{"formula": "3C-SiC", "sg": "F-43m", "case": "interstitial Au, with the pure elements as reservoirs", "xc": "r²SCAN with HSE06 band edges", "remark": "a lower state may be missing; not checked against measurements", "defect formation energy E^f for a mid-gap Fermi level [eV]": 9.36, "ground-state defect charge for E_F − E_V = E_g/2 [e]": 1}
{"formula": "(Li, Hf)-codoped w-GaN with Li on 4.17% and Hf on 8.33% of cation sites", "case": "fully relaxed, single Ga₄₂Hf₄Li₂N₄₈ SQS", "xc": "r²SCAN+rVV10", "unit-cell volume per cation site [Å^3]": 23.20, "ratio of lattice constants c/a": 1.617, "average internal parameter u": 0.3783}
{"formula": "amorphous Al₂O₃ film surface with an areal OH density of 7.2/nm²", "case": "reaction [C6H6N]* + AlMe2(OiPr) → Me* + [C6H6N]AlMe(OiPr) (AlMe2(OiPr) = isopropoxodimethylaluminium) at a full inhibitor layer of aniline (bound by aniline + OH* → C6H6N* + H2O; 4.5 per nm²), 1.11 nm² periodic slab, gas held at 10 Pa", "xc": "transition-state theory on HSE06-D3(BJ)//r²SCAN+rVV10", "remark": "not checked against measurements; a higher saddle may lie on the way; an unconfirmed saddle; one patch of a glass that a learned potential made; the slab has a lower form; with estimated vibrations", "base-10 logarithm of the unimolecular rate constant from the adsorbed state in s⁻¹ at 250 °C": -18.5}
{"formula": "a shorted capacitor of wurtzite Al0.67Sc0.33N (0001) between Pt(111) electrodes", "case": "8 cation planes thick, ordered alloy with zigzag chains of the rarer cation, fcc Pt strained to fit the film, abrupt single-domain model, planes counted from the interface that the polarization points away from", "xc": "r²SCAN+rVV10", "remark": "not checked against measurements", "out-of-plane polar shift between the cation and anion sublattices at cation layer 7 [angstrom]": 0.51, "out-of-plane polar shift between the cation and anion sublattices at cation layer 8 [angstrom]": 0.56}
{"formula": "surface reaction MoOF₄(ads) + Si(CH₃)₃(ads) → MoOF₃(ads) + SiF(CH₃)₃(ads) on Mo(110)", "xc": "rev-vdW-DF2", "remark": "this method missed its lab check; only an estimate, as no saddle converged", "E_a relative to separately adsorbed reactants [eV]": 0.56}
{"formula": "α-quartz SiO2", "sg": "P3221", "case": "N on O's site next to interstitial Cu, charge +2, C1 symmetry", "xc": "HSE06 at r²SCAN's lattice", "mean N–Si distance (defect N to 2 Si neighbours) [angstrom]": 1.762}
{"formula": "NH₂/NH-terminated a-Si₃N₄ after NH₂ → F exchange at 3.4 sites/nm² (rearranged structure)", "case": "1.16 nm² surface cell", "xc": "rev-vdW-DF2//r²SCAN+rVV10", "remark": "one patch of a glass that a learned potential made", "change in vacuum level on surface modification, aligned to the potential in the slab interior [eV]": 1.31}
{"formula": "hydrogen-passivated Si(100)-2×1 surface with a single H on every dimer atom", "case": "surface Si atom (bonded to H and 3 Si; level with the surface's top heavy atom; one of 8 alike)", "xc": "r²SCAN on r²SCAN+rVV10 geometries", "Bader effective charge of silicon in the ground state [e]": 0.56, "final-state Bader charge of Si, including the core-hole charge [e]": -0.71}
{"formula": "cubic niobium carbide", "sg": "No. 225", "case": "interstitial hydrogen atom (Hᵢ), energetically preferred site, H with 1 neighboring C", "xc": "DFT (r2SCAN)", "remark": "rough, from a coarse k-mesh", "defect relaxation volume [Å^3]": 4.0}
{"formula": "the first intermediate in the aqueous cleavage of the Si-Ge bond of SiH(GeH3)F-GeH3 (a cluster model of SiGe) by water", "case": "3 further explicit waters, in pure water, associative path; at this point: adduct", "xc": "ωB97M-V/SMD//B3LYP-D4", "Si-Ge WBO (bond to leaving group)": 0.93, "intrinsic atomic orbital partial charge on the central silicon atom [e]": 0.86, "partial charge on the leaving germanium from intrinsic atomic orbital analysis [e]": 0.15, "WBI(Si–O, new bond)": 0.45}
{"formula": "amorphous HfO2 with 6.7 OH per nm²", "case": "tetrakis(dimethylamido)hafnium adsorbed on a full inhibitor layer of methanethiol (bound by MeSH + OH* → CH3S* + H2O; 3.3 per nm²), 1.19 nm² cell, gas at 10 Pa", "xc": "transition-state theory on optB88-vdW//r²SCAN+rVV10", "remark": "not checked against measurements; one patch of a glass that a learned potential made; with estimated vibrations", "log10 θ_eq of the intact molecule at 250 °C, neglecting reactions": -10.1}
{"formula": "TiO₂ in the anatase structure with Ti-site substitution of 4 Ce per 8 f.u.", "case": "space group P21, single quasi-random configuration, relaxed stress-free cell", "xc": "r²SCAN+rVV10", "remark": "not checked against measurements; the anatase cell is probably only metastable; the anatase cell is partly reconstructed", "fraction of O character at the top of the valence band": 0.86, "fraction of Ce character at the top of the valence band": 0.12, "Ce weight at the conduction band minimum (CBM)": 0.98}
{"formula": "gas-phase reaction SnF4(C2H4) → SnF4 + C2H4", "xc": "r²SCAN-D4//PBE0-D3(BJ)", "remark": "not checked against measurements; a ligand is only loosely held", "bond dissociation enthalpy at 298 K [kJ mol⁻¹]": 39.2}
{"formula": "layered hexagonal Al₀.₆₇Sc₀.₃₃N held planar, containing substitutional oxygen on 6.25% of anion sites compensated by vacancies on 2.08% of cation sites", "case": "fully relaxed, single Al₃₁Sc₁₆N₄₅O₃ SQS", "xc": "DFT (r2SCAN)", "remark": "not checked against measurements", "energy relative to the wurtzite phase [meV per formula unit]": 97.4}
{"formula": "CHClBr⁻ + F dissociation channel of electron attachment to an isolated CHFClBr molecule", "xc": "ωB97M-V//ωB97X-D3(BJ)", "remark": "not checked against measurements", "0 K thermochemical threshold energy [eV]": 3.11}
{"formula": "a-In–Ga–Zn–O with cation ratio In:Ga:Zn = 1:1:2", "case": "O atom (bonded to 2 In, 1 Ga and 1 Zn; 3.72 Å from the defect) at an O vacancy (charge 0; the missing O was bonded to 1 In, 1 Ga and 2 Zn; nearest metals Zn at 1.8 Å, Ga at 2.1 Å, In at 2.5 Å, Zn at 2.6 Å and Zn at 2.9 Å)", "xc": "HSE06 on r²SCAN geometries", "remark": "such values missed their lab check; a learned potential made the glass; the sign means little, as η is near 1", "¹⁷O quadrupole coupling C_Q (eQV_zz/h) [MHz]": -2.74}
{"formula": "gaseous NH3", "case": "at 10 Pa with 100 Pa N₂ as the bath gas", "xc": "unimolecular rate theory on CCSD(T)//PBE0-D3(BJ)", "remark": "the same calculation in ωB97M-V missed its lab check on main-group rates", "log10 of the upper limit to the total single-step unimolecular decomposition rate in s⁻¹ at 100 °C": -51.0, "log10 of the upper limit to the total single-step unimolecular decomposition rate in s⁻¹ at 200 °C": -37.9, "log10 of the upper limit to the total single-step unimolecular decomposition rate in s⁻¹ at 300 °C": -29.4, "log10 of the upper limit to the total single-step unimolecular decomposition rate in s⁻¹ at 400 °C": -23.5}
{"formula": "(10-10) surface of AlN with one NH₂ group bonded to each outermost aluminum and one hydrogen atom to each outermost nitrogen", "case": "band of the wag of CH2 bonded to C and N (2 modes per cell) at the reacting site after the step N-H* + Hf(NEtMe)4 → N-Hf(NEtMe)3* + HNEtMe, cell area 0.9 nm²", "xc": "r²SCAN+rVV10", "remark": "noisy force constants; the product may have lower forms", "lower end of the band's harmonic frequency range [cm^-1]": 1356, "harmonic frequency ω of the band's highest-frequency mode [cm^-1]": 1362}
{"formula": "bare Si0.5Ge0.5(100), with buckled dimers (p(2×2)) versus amorphous SiO2 with 4.1 OH per nm²", "case": "initial uptake of BCl3 with no inhibitor, precursor partial pressure 10 Pa", "xc": "transition-state theory on rev-vdW-DF2//r²SCAN+rVV10 (no better than guessing on published processes)", "remark": "this method missed its lab check on sticking probabilities; first steps on ideal surfaces, not a film's selectivity; one patch of a glass that a learned potential made; the limits are for a further step that takes 1 s or no time; the slab has a lower form; this approach missed its lab check on selectivity; uptake on bare SiGe may be too high", "lower bound of the base-10 logarithm of the relative uptake rate on bare SiGe versus SiO₂ at 400 °C": -3.3, "lower bound of the base-10 logarithm of the relative uptake rate on bare SiGe versus SiO₂ at 500 °C": -4.4, "lower bound of the base-10 logarithm of the relative uptake rate on bare SiGe versus SiO₂ at 600 °C": -5.2, "upper bound on log₁₀[r_uptake(bare SiGe)/r_uptake(SiO₂)] at T = 400 °C": 1.3, "upper bound on log₁₀[r_uptake(bare SiGe)/r_uptake(SiO₂)] at T = 500 °C": 1.7, "upper bound on log₁₀[r_uptake(bare SiGe)/r_uptake(SiO₂)] at T = 600 °C": 1.9}
{"formula": "atomic chlorine adsorbed on iridium (111)", "xc": "RPBE//rev-vdW-DF2", "remark": "the same calculation in rev-vdW-DF2 missed its lab check on binding energies", "free energy of adsorption with harmonic vibrational contributions at 200 °C and 10 Pa [eV]": -1.56, "free energy of adsorption with harmonic vibrational contributions at 300 °C and 10 Pa [eV]": -1.35, "free energy of adsorption with harmonic vibrational contributions at 400 °C and 10 Pa [eV]": -1.15}
{"formula": "a-InGaZnO₄ (cooling rate 3 K/ps)", "case": "O atom (of a hydroxyl; neighbours In at 2.19 Å (which has 6 O), In at 2.20 Å (5 O), In at 2.29 Å (5 O); H at 0.997 Å; 1.0 Å from the defect) at interstitial H (charge +1; as a hydroxyl; nearest metals In at 2.5 Å, In at 2.7 Å, In at 2.7 Å, Zn at 2.7 Å and Ga at 2.7 Å), broadened by 1 eV, energy scale aligned to the experimental peak of ZnO", "xc": "r²SCAN with a full core hole", "remark": "not checked against measurements; a learned potential made the glass", "O K-edge absorption intensity at the top of peak 1 of 2 (as a cross section) [Mb]": 0.96, "σ_peak (O K-edge, 2nd of 2 peaks) [Mb]": 1.77}
{"formula": "gas-phase ion-pair formation e⁻ + AlMe3(NCMe) → AlMe2(NCMe)⁺ + CH3⁻ + e⁻", "case": "NCMe: acetonitrile", "xc": "ωB97M-V//ωB97X-D3(BJ)", "remark": "not checked against measurements", "0 K thermochemical threshold energy [eV]": 8.11}
{"formula": "an isolated pair of neutral Na and Cd atoms", "case": "lowest electronic state found, relative to the separate atoms", "xc": "scalar-relativistic r²SCAN", "remark": "not checked against measurements", "interaction potential at an internuclear distance of 0.2 Å [eV]": 9632.7, "interaction potential at an internuclear distance of 0.25 Å [eV]": 5918.8, "interaction potential at an internuclear distance of 0.3 Å [eV]": 3890.2, "interaction potential at an internuclear distance of 0.35 Å [eV]": 2708.6, "interaction potential at an internuclear distance of 0.4 Å [eV]": 1946.8, "interaction potential at an internuclear distance of 0.45 Å [eV]": 1409.5}
{"formula": "ZnCl* → Zn* + Cl* on Ru(0001)", "xc": "optB88-vdW//rev-vdW-DF2", "remark": "this method puts whole depositions too far uphill", "reaction energy with each species adsorbed separately [eV]": -0.55}
{"formula": "amorphous In-Ga-Zn oxide (In:Ga:Zn = 2:2:1)", "case": "Ga atom (bonded to 4 O at 1.79 to 1.88 Å), defect-free, quenched sample 5", "xc": "HSE06 on r²SCAN geometries", "remark": "such values missed their lab check; a learned potential made the glass; the sign means little, as η is near 1", "nuclear quadrupole coupling constant C_Q of ⁷¹Ga [MHz]": -18.4}
{"formula": "gaseous InCl(OH)2⁻", "case": "doublet, anion of: chlorodihydroxoindium", "xc": "ωB97X-D3(BJ)", "E_ZPE [eV]": 0.705, "lowest harmonic vibrational wavenumber [cm^-1]": 94, "highest harmonic frequency [cm^-1]": 3877}
{"formula": "SiIN(C(CH3)(NCH3))(CH3) adsorbed on Sc/Si-terminated ScSi(010) (axes c < a < b)", "xc": "rev-vdW-DF2", "remark": "the program warned about an electronic state; some starts fell apart, so it may be short-lived", "d(N_ads–Sc_surf), shortest [angstrom]": 2.01, "d(C_ads–Sc_surf), shortest [angstrom]": 2.44, "shortest silicon-silicon bond from adsorbate to surface [angstrom]": 2.43, "d(Si_ads–Sc_surf), shortest [angstrom]": 2.59, "d(I_ads–Sc_surf), shortest [angstrom]": 2.88, "longest C-N bond length in the adsorbate [angstrom]": 1.49}
{"formula": "the gas-phase dissociation GeCpMe3 → GeCpMe2 + CH3", "xc": "ωB97M-V//ωB97X-D3(BJ)", "remark": "not checked against measurements", "bond dissociation energy at 0 K [eV]": 3.41}
{"formula": "Ga-doped wurtzite Al₀.₆₇Sc₀.₃₃N with Ga on 16.7% of cation sites", "case": "(0001) thin film, in-plane biaxial strain 0%, one Al₂₄Sc₁₆Ga₈N₄₈ quasirandom supercell, homogeneous ferroelectric switching along the path through the planar h-BN-like configuration", "xc": "DFT (r2SCAN)", "remark": "not checked against measurements", "energy barrier to polarisation reversal, ΔE_b [meV per formula unit]": 276.8, "ΔE(reversed − initial), same dopant site occupancy [meV per formula unit]": 1.9}
{"formula": "a-In–Ga–Zn–O with cation ratio In:Ga:Zn = 1:3:2", "case": "O atom (neighbours Ga at 1.90 Å (which has 3 O), Ga at 1.91 Å (4 O), Zn at 2.17 Å (5 O), In at 2.19 Å (5 O); 2.96 Å from the defect) at an O vacancy (charge 0; the missing O was bonded to 1 In and 2 Ga; nearest metals Ga at 1.5 Å, Ga at 1.6 Å, In at 2.7 Å, Zn at 3.3 Å and In at 3.5 Å), broadened by 1 eV, energy scale aligned to the experimental peak of ZnO", "xc": "LAK with a full core hole on r²SCAN geometries", "remark": "such values missed their lab check; a learned potential made the glass", "O K-edge absorption onset at a cross section of 0.25 Mb [eV]": 532.47, "spectral centroid E_c of the oxygen K-edge absorption in the range 528 to 548 eV [eV]": 538.75, "energy of the 1st of 2 peaks in the oxygen K-edge X-ray absorption spectrum [eV]": 537.5, "O K-edge NEXAFS peak energy (2nd peak out of 2) [eV]": 545.5}
{"formula": "gas-phase reaction BiH2(OMe) → BiH + MeOH", "xc": "PBE0-D3(BJ)", "remark": "not checked against measurements; the products need a change of spin", "one-step enthalpy of the transition state relative to the reactants at 298 K [kJ mol⁻¹]": 145.1, "one-step entropy change on activation at 298 K and 1 bar [J/(mol K)]": 3}
{"formula": "the intermediate in the aqueous oxidation of the Si-Si bond of Si(OH)F2-SiH3 (a cluster model of silicon) by peracetic acid", "case": "3 further explicit waters, etchant at 1 mol/L, multistep oxidation; at this point: adduct", "xc": "ωB97M-V/SMD//B3LYP-D4", "Si(central)–Si(leaving) Wiberg index": 0.85, "intrinsic atomic orbital partial charge on the central silicon atom [e]": 1.62, "partial charge on the leaving silicon from intrinsic atomic orbital analysis [e]": 0.28}